Calculated properties

| crystal | symmetry | system | method | remark | result |
|---|---|---|---|---|---|
| hydroxylated β-Ga2O3(010), with 5.8 terminal OH and 5.8 bridging OH per nm² | - | reaction O-H* + Ga(NEt2)3 → O-Ga(NEt2)2* + HNEt2 (first ligand exchange), 1.37 nm² cell | RPBE//r2SCAN+rVV10 | r2SCAN+rVV10 missed its lab check on barriers | activation energy from the adsorbed state 0.24 eV; relative energy of the transition state (zero = separated reactants) 0.84 eV; reverse activation energy from the adsorbed products 0.04 eV |
| antipolar orthorhombic (Pbca) Hf0.5Zr0.5O2 with La on 6.25% of the cation sites, compensating vacancies on 1.56% of the O sites and uncompensated vacancies on 1.56% of the O sites | - | stress-free, one quasi-random Hf15Zr15La2O62 cell | LDA | not checked against measurements | pseudocubic lattice parameter, shortest axis 4.987 angstrom; middle pseudocubic lattice parameter 5.051 angstrom; longest pseudocubic lattice constant 5.217 angstrom |
| MgO | - | Hf substitutional on Mg, charge 0, spin 1, about C2h symmetry, nucleus: O with 5 Mg at 2.03 to 2.18 Å and 1 Hf at 2.21 Å, 2.21 Å from the atom with the most spin, mean of 2 alike | r2SCAN on HSE06 geometries | - | ¹⁷O quadrupolar coupling constant C_Q 0.44 MHz; ∫(ρ↑ − ρ↓) dV over the atom's Voronoi cell 0.083 electrons |
| Ho-substituted polar orthorhombic HfO₂ with Ho on 6.25% of cation sites and 1.56% of the O sites vacant to compensate it | - | zero stress, one Hf₃₀Ho₂O₆₃ special quasirandom structure (SQS) | r2SCAN | not checked against measurements | orientationally averaged ε_∞ 4.65 |
| O-vacancy defect in an a-In-Hf-O film composition of In:Hf = 5:1 (atomic) | - | E_F = E_CBM, μ = ½E(O₂) | HSE06 (relaxed in HSE06) | a learned potential made the glass; not checked against measurements | formation energy standard deviation among defect sites, charge +2 0.53 eV |
| zircon-type ZrSiO₄ | - | Al substitutional on Si, charge +1, spin 1, about C2 symmetry, nucleus: Zr with 8 O at 2.06 to 2.30 Å, 2.22 Å from the atom with the most spin, mean of 2 alike | HSE06 | a lower, rearranged state exists; the isotropic part is numerically unsure by about 3 MHz; the isotropic part lacks core polarization | smallest-magnitude principal value of the ⁹¹Zr hyperfine tensor 3.86 MHz; intermediate-magnitude principal value of the ⁹¹Zr hyperfine tensor 4.01 MHz; ⁹¹Zr hyperfine interaction tensor eigenvalue of greatest magnitude 4.67 MHz |
| GaP | - | Mg–vacancy defect pair (Mg_{Ga}–V_{P}), charge -1, spin 1/2, about Cs symmetry, nucleus: Ga with 4 P at 2.36 to 2.37 Å, 3.98 Å from the atom with the most spin | DD-PBE0 on HSE06 geometries | - | ∫(ρ↑ − ρ↓) dV over the atom's Voronoi cell 0.016 electrons |
| the gas-phase protolysis WH(O)Cl3 + H2 → WH2(O)Cl2 + HCl | - | - | transition-state theory with Eckart tunneling on r2SCAN-D4//ωB97X-D3(BJ) (ωB97X-V for some structures) | the same calculation in ωB97M-V missed its lab check on rates | base-10 logarithm of the limiting high-pressure rate constant k_∞ in cm³ molecule⁻¹ s⁻¹ at 100 °C -27.5; base-10 logarithm of the limiting high-pressure rate constant k_∞ in cm³ molecule⁻¹ s⁻¹ at 200 °C -24.3; base-10 logarithm of the limiting high-pressure rate constant k_∞ in cm³ molecule⁻¹ s⁻¹ at 300 °C -22.1; base-10 logarithm of the limiting high-pressure rate constant k_∞ in cm³ molecule⁻¹ s⁻¹ at 400 °C -20.6 |
| Si | Fd-3m | substitutional Ni on the Si site at the 90° Shockley partial dislocation, Burgers vector 1/6⟨112⟩, line along ⟨110⟩, glide plane (111), core structure: glide set, with the single-period reconstruction, one defect per 15.4 Å of line | HSE06 on r2SCAN geometries | the same calculation in r2SCAN missed its lab check; the clean core has a lower form, which was corrected for | binding energy to the dislocation (positive = attractive) for a mid-gap Fermi level, charge state 0 at the core and -1 in the bulk 1.81 eV; defect–dislocation binding energy for q = 0, positive for attraction 1.81 eV; defect–dislocation binding energy for q = -1, positive for attraction 1.66 eV |
| monoclinic P21/c HfO₂ (001) film sandwiched between short-circuited Ir(110) electrodes | - | 8 cation planes, film clamped to the polar phase's lattice, twofold axis a along the polar phase's long axis, fcc Ir strained to the film, abrupt single-domain model | HSE06 band edges on the r2SCAN+rVV10 line-up | this method missed its lab check | average electron Schottky barrier of the top and bottom interfaces 2.54 eV; valence band offset to the electrode Fermi level, averaged over both interfaces 3.22 eV |
| aqueous Ge-Si scission with F⁻ as the etching species (GeH₂(SiH₃)-SiH₃ cluster for SiGe) | - | cluster-continuum, 1 added explicit waters, etchant at 1 M, direct pathway without adduct intermediate | ωB97M-V/SMD//B3LYP-D4 | this method missed its lab check; with so few waters the separated reactants lie too high, so the etchant seems too reactive | ΔE_elec of the reactant complex vs. separated reactants -10.0 kJ/mol; electronic energy of the first transition state relative to the separated reactants (Ge-F forms, Ge-O forms and Ge-Si breaks) 91.1 kJ/mol; electronic energy of the intermediate (bond cleaved, new group on the center) relative to the separated reactants 83.9 kJ/mol; E_el(TS2, H transfer) − E_el(separated reactants) 103.9 kJ/mol; product complex (PC) electronic energy relative to infinitely separated reactants -4.4 kJ/mol |
| cod release from surface-bound PtO(cod) on Pt(111), with both fragments remaining adsorbed | - | cod: 1,5-cyclooctadiene | harmonic transition-state theory on r2SCAN+rVV10//rev-vdW-DF2 | the same calculation in rev-vdW-DF2 missed its lab check on barriers; a much lower path may exist; DFT didn't follow the whole path | log10 of the rate constant of the forward reaction in s⁻¹ at 200 °C -5.5; log10 of the rate constant of the forward reaction in s⁻¹ at 300 °C -2.3; log10 of the rate constant of the forward reaction in s⁻¹ at 400 °C -0.1; log10 of the backward rate constant in site⁻¹ s⁻¹ at 300 °C and unit coverages 2.6 |